{"formula": "V₂Al intermetallic", "sg": "I4/mmm, #139", "xc": "PET-OMat-S (machine-learned potential)", "single-crystal elastic constant C44 [GPa]": 91.62, "VRH Poisson's ratio": 0.292, "longitudinal sound velocity vl (polycrystalline) [km/s]": 7.015, "transverse acoustic velocity vT in polycrystalline form [km/s]": 3.801, "elastic Debye temperature θD [K]": 520.4}
{"formula": "GaAgLiBO₄", "sg": "I4̄, #82", "xc": "SevenNet-l3i5 (machine-learned potential)", "single-crystal elastic constant C44 [GPa]": 55.42, "VRH Poisson's ratio": 0.331, "longitudinal sound velocity vl (polycrystalline) [km/s]": 5.833, "transverse acoustic velocity vT in polycrystalline form [km/s]": 2.934, "elastic Debye temperature θD [K]": 446.6}
{"formula": "In₂WO₆ (indium tungsten oxide)", "sg": "I4̄2m, #121", "xc": "MACE-MPA-0 (machine-learned potential)", "single-crystal elastic constant C44 [GPa]": 38.53, "VRH Poisson's ratio": 0.350, "longitudinal sound velocity vl (polycrystalline) [km/s]": 5.198, "transverse acoustic velocity vT in polycrystalline form [km/s]": 2.497, "elastic Debye temperature θD [K]": 350.1}
{"formula": "Mn7Ni", "sg": "I4/mmm", "xc": "MACE-MPA-0 (machine-learned potential)", "remark": "not the ground state", "single-crystal elastic constant C44 [GPa]": 113.8, "VRH Poisson's ratio": 0.254, "longitudinal sound velocity vl (polycrystalline) [km/s]": 5.232, "transverse acoustic velocity vT in polycrystalline form [km/s]": 3.006, "elastic Debye temperature θD [K]": 443.1}
{"formula": "WRh₃ intermetallic", "sg": "P6₃/mmc, #194", "xc": "PET-MAD-S 1.6 (machine-learned potential)", "single-crystal elastic constant C44 [GPa]": 110.0, "VRH Poisson's ratio": 0.283, "longitudinal sound velocity vl (polycrystalline) [km/s]": 5.333, "transverse acoustic velocity vT in polycrystalline form [km/s]": 2.935, "elastic Debye temperature θD [K]": 403.0}
{"formula": "Co₄NiAl₃ intermetallic", "sg": "P4mm, #99", "xc": "PET-OMat-S (machine-learned potential)", "single-crystal elastic constant C44 [GPa]": 117.4, "VRH Poisson's ratio": 0.352}
{"formula": "TiFe₄In intermetallic", "sg": "F4̄3m, #216", "xc": "GGA-PBEsol", "remark": "doubtful", "single-crystal elastic constant C44 [GPa]": 97.60, "largest local magnetic moment (spin contribution) [μB]": 1.704, "magnetocrystalline anisotropy energy (positive for an easy axis) [meV atom⁻¹]": 0.000, "MAE per unit volume (positive for easy-axis anisotropy) [MJ/m³]": 0.000, "atomic orbital magnetic moment (most magnetic element) [μB]": 0.044, "VRH Poisson's ratio": 0.289}
{"formula": "Sr₃TiFe₂O₉ (strontium titanium iron oxide)", "sg": "P4/mmm, #123", "xc": "PET-OMat-S (machine-learned potential)", "single-crystal elastic constant C44 [GPa]": 94.18, "VRH Poisson's ratio": 0.228, "longitudinal sound velocity vl (polycrystalline) [km/s]": 7.052, "transverse acoustic velocity vT in polycrystalline form [km/s]": 4.187, "elastic Debye temperature θD [K]": 602.5}
{"formula": "Ca2TaHfO6", "sg": "R3", "xc": "MACE-MPA-0 (machine-learned potential)", "single-crystal elastic constant C44 [GPa]": 71.27, "VRH Poisson's ratio": 0.327, "longitudinal sound velocity vl (polycrystalline) [km/s]": 5.669, "transverse acoustic velocity vT in polycrystalline form [km/s]": 2.875, "elastic Debye temperature θD [K]": 407.6}
{"formula": "Lu6ZnIn2", "sg": "P-62m", "xc": "PET-OMat-S (machine-learned potential)", "single-crystal elastic constant C44 [GPa]": 32.38, "VRH Poisson's ratio": 0.338, "longitudinal sound velocity vl (polycrystalline) [km/s]": 2.937, "transverse acoustic velocity vT in polycrystalline form [km/s]": 1.452, "elastic Debye temperature θD [K]": 163.4}
{"formula": "Ta2Co3Ir", "sg": "R-3m", "xc": "PET-OMat-S (machine-learned potential)", "single-crystal elastic constant C44 [GPa]": 122.6, "VRH Poisson's ratio": 0.288, "longitudinal sound velocity vl (polycrystalline) [km/s]": 5.206, "transverse acoustic velocity vT in polycrystalline form [km/s]": 2.839, "elastic Debye temperature θD [K]": 395.7}
{"formula": "In₂B₂Al₃As₇", "sg": "R3m, #160", "xc": "PET-OMat-S (machine-learned potential)", "single-crystal elastic constant C44 [GPa]": 33.66, "VRH Poisson's ratio": 0.279, "HV (empirical estimate) [GPa]": 5.198, "longitudinal sound velocity vl (polycrystalline) [km/s]": 4.981, "transverse acoustic velocity vT in polycrystalline form [km/s]": 2.757, "elastic Debye temperature θD [K]": 324.2}
{"formula": "TiFe₂Sn intermetallic", "sg": "P4/mmm, #123", "xc": "r2SCAN meta-GGA", "single-crystal elastic constant C44 [GPa]": 131.2, "VRH Poisson's ratio": 0.238, "longitudinal sound velocity vl (polycrystalline) [km/s]": 6.554, "transverse acoustic velocity vT in polycrystalline form [km/s]": 3.845, "elastic Debye temperature θD [K]": 532.5}
{"formula": "InB₂NSb₂", "sg": "P3m1, #156", "xc": "PET-MAD-S 1.6 (machine-learned potential)", "single-crystal elastic constant C44 [GPa]": 32.98, "VRH Poisson's ratio": 0.262, "longitudinal sound velocity vl (polycrystalline) [km/s]": 5.165, "transverse acoustic velocity vT in polycrystalline form [km/s]": 2.932, "elastic Debye temperature θD [K]": 373.3}
{"formula": "Mn₂Fe₃Ni₃ intermetallic", "sg": "R3̄m, #166", "xc": "PET-OMat-S (machine-learned potential)", "single-crystal elastic constant C44 [GPa]": 99.37, "VRH Poisson's ratio": 0.144, "longitudinal sound velocity vl (polycrystalline) [km/s]": 5.404, "transverse acoustic velocity vT in polycrystalline form [km/s]": 3.486, "elastic Debye temperature θD [K]": 518.9}
{"formula": "SnAl₂C (tin aluminum carbide)", "sg": "R3̄m, #166", "xc": "MACE-MPA-0 (machine-learned potential)", "single-crystal elastic constant C44 [GPa]": 5.54, "VRH Poisson's ratio": 0.341}
{"formula": "Ca₂IrO₄ (calcium iridium oxide)", "sg": "P4/mmm, #123", "xc": "SevenNet-0 (machine-learned potential)", "single-crystal elastic constant C44 [GPa]": 19.68, "maximum phonon frequency at Γ (simulation cell) [cm^-1]": 691.5, "VRH Poisson's ratio": 0.323, "longitudinal sound velocity vl (polycrystalline) [km/s]": 4.340, "transverse acoustic velocity vT in polycrystalline form [km/s]": 2.221, "elastic Debye temperature θD [K]": 304.6}
{"formula": "Sn2CoNi9", "sg": "P4/mmm", "xc": "MACE-MPA-0 (machine-learned potential)", "single-crystal elastic constant C44 [GPa]": 105.7, "VRH Poisson's ratio": 0.301, "longitudinal sound velocity vl (polycrystalline) [km/s]": 5.580, "transverse acoustic velocity vT in polycrystalline form [km/s]": 2.979, "elastic Debye temperature θD [K]": 430.1}
{"formula": "Pd₄GeSi", "sg": "P4/mmm, #123", "xc": "PET-OMat-S (machine-learned potential)", "single-crystal elastic constant C44 [GPa]": 46.37, "VRH Poisson's ratio": 0.368, "longitudinal sound velocity vl (polycrystalline) [km/s]": 4.664, "transverse acoustic velocity vT in polycrystalline form [km/s]": 2.132, "elastic Debye temperature θD [K]": 282.1}
{"formula": "Hg₂Mg₂STe₃", "sg": "P3m1, #156", "xc": "MACE-MPA-0+D3(BJ) (machine-learned potential)", "single-crystal elastic constant C44 [GPa]": 11.21, "VRH Poisson's ratio": 0.357, "longitudinal sound velocity vl (polycrystalline) [km/s]": 3.227, "transverse acoustic velocity vT in polycrystalline form [km/s]": 1.523, "elastic Debye temperature θD [K]": 160.6}
{"formula": "W₂Co₃Cu intermetallic", "sg": "R3̄m, #166", "case": "with the lattice vectors of Nb₂Co₃Cu", "xc": "PET-OMat-S (machine-learned potential)", "single-crystal elastic constant C44 [GPa]": 93.27, "VRH Poisson's ratio": 0.293, "longitudinal sound velocity vl (polycrystalline) [km/s]": 5.069, "transverse acoustic velocity vT in polycrystalline form [km/s]": 2.742, "elastic Debye temperature θD [K]": 387.4}
{"formula": "Pb3Mg2Se5", "sg": "R-3m", "xc": "MACE-MPA-0 (machine-learned potential)", "single-crystal elastic constant C44 [GPa]": 33.99, "VRH Poisson's ratio": 0.291, "longitudinal sound velocity vl (polycrystalline) [km/s]": 3.498, "transverse acoustic velocity vT in polycrystalline form [km/s]": 1.900, "elastic Debye temperature θD [K]": 212.3}
{"formula": "Ti2Co3Al3", "sg": "P4mm", "xc": "EAM (force field)", "single-crystal elastic constant C44 [GPa]": 61.36, "VRH Poisson's ratio": 0.317, "longitudinal sound velocity vl (polycrystalline) [km/s]": 5.643, "transverse acoustic velocity vT in polycrystalline form [km/s]": 2.924, "elastic Debye temperature θD [K]": 397.6}
{"formula": "Ta₄NbC₅ (tantalum niobium carbide)", "sg": "I4/m, #87", "xc": "SevenNet-l3i5 (machine-learned potential)", "single-crystal elastic constant C44 [GPa]": 115.2, "VRH Poisson's ratio": 0.287, "longitudinal sound velocity vl (polycrystalline) [km/s]": 6.428, "transverse acoustic velocity vT in polycrystalline form [km/s]": 3.513, "elastic Debye temperature θD [K]": 519.9}